Q: What does DFT-PBEsol give for Ga₃In₂N₅ (space group #44) (remark: without LO-TO splitting)?
A: The highest optical phonon frequency at Γ is 660 cm-1.

Q: What does DFT-r2SCAN give for Ga2AlN3 (space group I-4m2) (+1.6% uniaxial strain along [110]) (remark: without LO-TO splitting)?
A: The highest optical phonon frequency at Γ is 747 cm-1.

Q: What does PET-OMat-S (machine-learned potential) give for Sr₄SiGeO₈ (space group #22) ([100]–[001] shear strain: +1.5%) (remark: without LO-TO splitting)?
A: The highest optical phonon frequency at Γ is 845 cm-1.

Task: estimate the DFT-PBEsol result for Ga₃Ru₂ (space group #139) (remark: without LO-TO splitting).
Answer: highest optical phonon frequency at Γ 238 cm-1

Q: What does DFT-r2SCAN give for ZnPt₄La (space group #216) (remark: without LO-TO splitting)?
A: The highest optical phonon frequency at Γ is 234 cm-1.

Task: estimate the HSE03 result for SnAgMg₆ (space group #123) (remark: without LO-TO splitting).
Answer: highest optical phonon frequency at Γ 263 cm-1

Task: estimate the PET-MAD-S 1.6 (machine-learned potential) result for Hg₄ZnSe₂Te₃ (space group #119) (remark: without LO-TO splitting).
Answer: highest optical phonon frequency at Γ 182 cm-1

Q: What does DFT-r2SCAN give for LaSb₂O₄Cl (space group #123) (remark: without LO-TO splitting)?
A: The highest optical phonon frequency at Γ is 534 cm-1.

Q: What does PET-OMat-S (machine-learned potential) give for Al₄BAs₃Sb₂ (space group #8) (remark: without LO-TO splitting)?
A: The highest optical phonon frequency at Γ is 557 cm-1.

Task: estimate the DFT-r2SCAN result for VZn₂AcN₄ (space group #121) (+2% strain along the [001] axis, no transverse cell relaxation) (remark: without LO-TO splitting).
Answer: highest optical phonon frequency at Γ 784 cm-1

Q: What does MACE-MPA-0 (machine-learned potential) give for AlPt₃Zr₂ (space group #166) (remark: without LO-TO splitting)?
A: The highest optical phonon frequency at Γ is 327 cm-1.

Task: estimate the DFT-PBEsol result for AlAg₅ (space group #123) (at a pressure of 3 GPa) (remark: without LO-TO splitting).
Answer: highest optical phonon frequency at Γ 265 cm-1